Sr$_3$As$_2$ (tristrontium diarsenide) in P$\bar{3}$m1 was studied in r2SCAN+rVV10 shifted to the HSE06 gap, where its refractive index at long wavelengths equals 2.76, its electronic permittivity equals 7.60, its refractive index at 589 nm equals 3.69, its birefringence at long wavelengths equals 0.031, its birefringence at 589 nm equals 0.618 and its onset of direct absorption at 1 per μm equals 1.78 eV. Within r2SCAN shifted to the HSE06 gap, Sr(ClO$_3$)$_2$ (strontium chlorate) in Fdd2 is found to have a refractive index at long wavelengths of 1.66, an electronic permittivity of 2.76, a refractive index at 589 nm of 1.68, a birefringence at long wavelengths of 0.080, a birefringence at 589 nm of 0.084 and a Abbe number of 56.